First-principles data

| Crystal | Space group | Case | Functional | Remark | Surface energy [J/m2] |
|---|---|---|---|---|---|
| (111̄)-oriented H₂K₂N surface | C2 | - | r2SCAN+rVV10 | perhaps lowered by a distortion | 0.18 |
| (100)-oriented OTa₃V surface | Cm | - | r²SCAN | - | 2.32 |
| (112̄0)-oriented Ge₂In₂SeTe surface | R3m | - | r2SCAN+rVV10 | - | 0.78 |
| (21̄1̄3)-oriented B₄BiO₁₂Sc₃ surface | R3 | - | r²SCAN | - | 1.08 |
| (1̄11)-oriented Ag₅Al₅BeMgTe₁₂ surface | P1 | - | r²SCAN | - | 0.34 |
| (001)-oriented Hf₄N₂Zn surface | Cmcm | - | r²SCAN | - | 2.29 |
| (100)-oriented La₃PbS₈Sb₄Se₄ surface | P1 | - | r2SCAN+rVV10 | - | 0.43 |
| tetradymite-type Sb2Te2Se | R-3m | (0001) surface | r2SCAN+rVV10 | - | 0.16 |
| (210)-oriented GaTaZr₂ surface | Fm3̄m | - | r²SCAN | - | 1.86 |
| (211)-oriented CoHf₂Re surface | Fm3̄m | - | r²SCAN | - | 2.83 |
| (010)-oriented NbO₂ surface | P2₁/c | - | r²SCAN | - | 1.18 |
| (010)-oriented AlAsCs₂LiP surface | Pbam | - | r2SCAN+rVV10 | - | 0.16 |